Calculations on H2O adsorbed on Mo(111) with r2SCAN+rVV10//rev-vdW-DF2 (remark: the same calculation in rev-vdW-DF2 missed its lab check on binding energies) yield a harmonic free energy of adsorption at 10 Pa and 200 °C of 0.17 eV, a harmonic free energy of adsorption at 10 Pa and 300 °C of 0.38 eV and a harmonic free energy of adsorption at 10 Pa and 400 °C of 0.59 eV.